We ran MACE-MPA-0 (machine-learned potential) on the (100) surface plane of HoAu₂Si₂ (I4/mmm) (4.2 Å film) and found that its surface energy γ is 0.9 J/m².